At the PBEsol+DMFT level, ZrCoPt2 in I4/mmm shows a largest local d moment surviving at long times in the paramagnet of 1.209 μ_B, a largest instantaneous d-shell moment m_inst of 1.707 μ_B and a mass enhancement m*/m of 3.197.
According to rev-vdW-DF2, monoclinic CuAgBiF8 in Cm has a formation enthalpy of -1.7 eV/atom.
According to r2SCAN+rVV10, the (010) surface plane of orthorhombic MgY3Pd2CuAl2 in Amm2 (thickness t = 18.5 Å) has a work function of 3.0 eV.
At the DFT (r2SCAN) level, rhombohedral BaSrCd3Hg in R3m shows a density of 7.285 g/cm³, a nearest-neighbor distance averaged over all atoms of 3.285 Å, an a-axis lattice constant of 6.194 Å, a lattice constant c of 15.70 Å, an average bond length from Hg to its 6 closest atoms of 3.169 Å and an average bond length from Cd to its 6 closest atoms of 3.121 Å.
At the DFT-PBEsol level, a neutral Zn vacancy (site 2 of 2) in monoclinic BeHg3Zn2Te6 in Cm (36-atom host supercell, chemical potentials taken from the elemental phases) shows an E_f of 1.7 eV.
According to rigid-ion Morse (force field), Li4BaSrO4 in C2/m has an atomic volume of 12 A^3/atom.
According to BEEF-vdW, the (10-10) surface of LiYCu2P2 in P-3m1 (10.2 Å film) has a DOS near EF (about ±0.2 eV) of 0.116 states/eV per atom.
At the DFT (r2SCAN) level, monoclinic Rh2CoRu5Ni4 in Cm shows a density of 11.10 g/cm³, a nearest-neighbor distance averaged over all atoms of 2.550 Å, an a-axis lattice constant of 5.279 Å, a b-axis length of 8.409 Å, a lattice constant c of 6.899 Å and a ∠(a, c) of the conventional cell of 101.0 degrees.
According to DFT (r2SCAN), the (100) surface plane of orthorhombic SrIn2Bi in Pmmn (thickness t = 7.3 Å) (remark: doubtful) has a DOS near EF (about ±0.2 eV) of 0.184 states/eV per atom.
At the DFT (r2SCAN) level, the (10-10) surface plane of C14 HfFe2 in P6_3/mmc (thickness t = 8.4 Å) shows a work function of 3.9 eV.
According to hybrid DFT (HSE06), the (010) surface plane of orthorhombic WMo2Ge6 in Immm (thickness t = 4.1 Å) (remark: doubtful: it includes the strain energy of another functional's geometry) has an E_surf of 1.8 J/m2.
At the r2SCAN+rVV10 level, a neutral native Cd interstitial in tetragonal CdSnS2 in P4/mmm (32-atom supercell) shows a DOS near EF (about ±0.4 eV) of 0.191 states/eV per atom.
According to hybrid DFT (HSE06), the (10-10) surface plane of hexagonal CaMgIn in P-62m (thickness t = 20.7 Å) (remark: doubtful: it includes the strain energy of another functional's geometry) has an E_surf of 0.9 J/m2.
According to DFT-PBEsol, the (001) surface plane of wolframite-type iron(II) molybdate in P2/c (thickness t = 4.9 Å) has a work function of 5.4 eV.
According to DFT (r2SCAN), HfZr2MoN4 in P3m1 has an a-axis lattice constant of 3.088 Å and a lattice constant c of 11.04 Å.
At the r2SCAN+SOC level, rhombohedral VHf2TaC4 in R-3m (remark: doubtful: it includes the strain energy of another functional's geometry) shows a formation enthalpy of -0.9 eV/atom.
At the r2SCAN+rVV10 level, the (110) surface of GaAlNAs in P2221 (3.6 Å film) shows an E_surf of 0.4 J/m2.
At the hybrid DFT (HSE06) level, a neutral Ge vacancy (site 3 of 3) in SrGe2O5 in P-1 (48-atom cell, from the pure elements) (remark: doubtful: it includes the strain energy of another functional's geometry) shows an E_f of 9.2 eV.
At the DFT (r2SCAN) level, the (010) surface plane of monoclinic Zr2TiN2 in C2/m (thickness t = 9.2 Å) shows an E_surf of 1.7 J/m2.
At the DFT (r2SCAN) level, the (11-20) surface plane of rhombohedral NaCd4P3 in R-3m (thickness t = 8.6 Å) shows an E_surf of 0.6 J/m2.
According to r2SCAN+rVV10, the (100) surface plane of orthorhombic TiCo in Pnma (thickness t = 13.0 Å) has a work function of 3.5 eV.
At the SG4 level, orthorhombic HfZr3Rh4Cu4Zn4 in I222 shows a theoretical band gap Eg of 0.0 eV.
According to PET-OMAD-S (machine-learned potential), trigonal BaSr5N3H3 in P31m has a Voigt–Reuss–Hill shear modulus of 23.07 GPa, a Young's modulus (Voigt–Reuss–Hill average) of 57.23 GPa, a highest Gamma-point phonon wavenumber of the calculated cell of 733.6 cm^-1, a Ba2NH–Sr2NH mixing energy (P-3m1 endmembers as reference) of 3.222 meV per atom, a Hill-averaged Poisson ratio of 0.241 and a speed of sound (longitudinal, polycrystalline) of 3.925 km s⁻¹.
According to DFT (r2SCAN), tetragonal Ti4CoBi2 in I4/mcm (remark: doubtful: it includes the strain energy of another functional's geometry) has a formation enthalpy of -0.3 eV/atom.